Within DFT-PBEsol, In-doped wurtzite GaN with In on 41.7% of cation sites (σ = 0, single SQS configuration, Ga₂₈In₂₀N₄₈) (remark: not checked against measurements) is found to have a piezoelectrically stiffened longitudinal sound velocity along the c axis of 6.84 km/s. Within r2SCAN + SOC, SrPdSi (space group P213) (r2SCAN structure) is found to have a ballistic conductance per unit area across the (001) plane of 0.171 ×10¹⁵ S/m², a ballistic conductance per unit area across the (110) plane of 0.183 ×10¹⁵ S/m² and a ballistic conductance per unit area across the (111) plane of 0.189 ×10¹⁵ S/m². aqueous Ti-O scission with HF as the etching species (TiF₃-OTi(OH)₃ cluster for TiO₂) (1 M etchant, 3 more waters treated explicitly, bond from the metal to the incoming group forms first) was studied in ωB97M-V/C-PCM//B3LYP-D4 (remark: this method missed its lab check; no saddle was found, so a constrained structure stands in for it; includes the metal's uptake of water; the metal may hold too few waters; forms with a further bridge, which can be much lower, were left out), where its ΔG(isolated reactants → transition state 2) for cleavage of the Ti–O bond at 25 °C equals 5.6 kJ mol⁻¹. Within RPBE, Cl in the core of the Σ13 (431)[1̄11] STGB in FCC Cu (solute coverage of 1.02 nm⁻²) (remark: the same calculation in r2SCAN missed its lab check) is found to have a segregation energy at the most favorable segregation site, referenced to the lowest-energy bulk Cu site (negative means segregation is favorable) of -1.04 eV. Within optB88-vdW//rev-vdW-DF2, the loss of one O atom from adsorbed CHCO to the Rh(111) surface, leaving CHC* and O*, at an oxygen precoverage of 6.0 atoms per nm² (lateral cell area: 1.01 nm²) (remark: the same calculation in rev-vdW-DF2 missed its lab check on clean surfaces' barriers; the barrier may be too high, as the path starts above the reactants' lowest state; the layer rearranges into a higher form than its reference, and a lower one may exist) is found to have a transition-state energy relative to the adsorbed reactant of 2.58 eV, an E_a of the reverse step, with the products adsorbed apart as the reference of 1.43 eV and a coverage-induced shift of the transition-state energy from its clean-surface value, both relative to the gas phase of 1.24 eV. Within DFT-HSE06, carbon at the aluminum position (CAl) in AlSb (in the q = +1 charge state) is found to have an isotropic on-site force constant of C of 10.4 eV/Å². Sb_Ru in the first atomic plane of stepped Ru(101̄5) was studied in r2SCAN+rVV10 on rescaled rev-vdW-DF2 geometries (remark: the same calculation in rev-vdW-DF2 missed its lab check on pure metals), where its formation energy of substitutional Sb at the Ru site relative to SbH₃(g) − 3/2 H₂(g) and Ru(s) equals -4.24 eV and its E_segr from a like site at 3.9 Å depth to this site (negative if exothermic) equals -3.64 eV. The fluorine–nitrogen complex (FO–NO) in c-In₂O₃ (charge 0, atom: In with 4 O at 2.11 to 2.26 Å, 1 N at 2.12 Å and 1 F at 2.53 Å, 2.1 Å from the defect) was studied in r2SCAN ΔSCF (remark: such values missed their lab check, which had only other elements), where its indium 3d core-electron binding energy minus its value at the same site in the defect-free lattice equals -0.15 eV, its In 3d binding energy minus its site-averaged value in the defect-free lattice equals -0.14 eV, its In 3d BE shift due to initial-state effects, relative to the same lattice site in the pristine bulk equals -0.03 eV and its final-state relaxation contribution to the In 3d BE shift from the perfect-lattice value at the same site equals -0.12 eV. *SiH₂Cl → *SiH₂ + *Cl over Mo(111) was studied in rev-vdW-DF2 (remark: not checked against measurements), where its reaction energy at infinite separation of the adsorbed species equals -0.74 eV. the gas-phase reaction BMe2(NEtMe) → BMe(NEtMe) + Me was studied in ωB97M-V//PBE0-D3(BJ) (remark: not checked against measurements), where its bond strength as the dissociation enthalpy at T = 298 K equals 434.1 kJ mol⁻¹, its Gibbs free energy of reaction at 298 K and 1 bar equals 383 kJ mol⁻¹, its Gibbs free energy of reaction at 500 K and 1 bar equals 348 kJ mol⁻¹ and its Gibbs free energy of reaction at 700 K and 1 bar equals 313 kJ mol⁻¹. AuAl (space group P2₁/m) ((010) surface orientation, [100] transport direction, no grain boundaries, purely diffuse surface scattering) was studied in r2SCAN + a Boltzmann size-effect model (remark: not checked against measurements; its bulk resistivity comes from a calculation that missed its lab check), where its line resistivity at 295 K (5 nm CD, aspect ratio 1) equals 42.1 uOhm cm, its line resistivity at 295 K (10 nm CD, aspect ratio 1) equals 30.9 uOhm cm and its line resistivity at 295 K (20 nm CD, aspect ratio 1) equals 24.8 uOhm cm. An O atom (bonded to 2 In and 1 Ga at 1.81 to 2.16 Å) in a-In–Ga–Zn–O with cation ratio In:Ga:Zn = 10:1:1 (quenched sample no. 4, free of defects) was studied in DFT-r2SCAN (remark: such values missed their lab check; a learned potential made the glass), where its nuclear quadrupole coupling constant C_Q of ¹⁷O equals 4.12 MHz and its asymmetry η_Q of the quadrupole coupling tensor equals 0.49. the aqueous reaction H2O + Si(OH)3(C(SiH3)3) → Si(OH)4 + SiH3(CH(SiH3)2) (pure water as a continuum only, non-dissociated solutes at 1 mol/L) was studied in PBE0-D3(BJ)/SMD//B3LYP-D4 (remark: checked against only a few measurements), where its ΔG of reaction (25 °C) equals -81.5 kJ mol⁻¹. Within ωB97M-V/SMD//B3LYP-D4 with 12 explicit outer waters, [Sn(C₃H₄N₂)(OH)(H₂O)]+ in aqueous media (trigonal pyramidal, singlet, ligand bound by 1 ring N, protonated at ring N; ligand, in any protonation state: imidazole) is found to have a total IAO charge of the explicit outer hydration shell of 0.12 e. Within r2SCAN with semicore states, the 24 Zn atoms in amorphous InGaZnO4 (defect-free, quenched sample 3) (remark: such values missed their lab check; a learned potential made the glass) is found to have an average magnitude of the ⁶⁷Zn quadrupole coupling constant C_Q over all Zn atoms of 22.4 MHz, a magnitude of the ⁶⁷Zn quadrupole coupling constant C_Q averaged over the 14 atoms with 4 O nearest neighbors of 20.0 MHz and a magnitude of the ⁶⁷Zn quadrupole coupling constant C_Q averaged over the 9 atoms with 5 O nearest neighbors of 22.8 MHz. Within ωB97M-V/SMD//B3LYP-D4, HF-induced Si–O bond rupture in the HSQ model compound SiH₂(OH)–OSiH₃ in aqueous media (1 M etchant, 3 more waters treated explicitly, associative channel) (remark: this method missed its lab check) is found to have an E_elec(RC) rel. to isolated reactants of -28.1 kJ mol⁻¹, an electronic energy change from the isolated reactants to the first TS (silicon–fluorine bond formation and 2 hydrogen transfers) of -9.6 kJ mol⁻¹, an E_el(INT1, adduct) − E_el(separated reactants) of -20.8 kJ mol⁻¹, a ΔE_elec of the H-transfer transition state TS2 vs. separated reactants of -19.9 kJ mol⁻¹, an electronic energy ΔE of intermediate 2 (adduct) referenced to the free reactants of -29.2 kJ mol⁻¹ and an electronic energy of the third transition state (Si–O bond breaking) with respect to the separated reactants of -24.8 kJ mol⁻¹.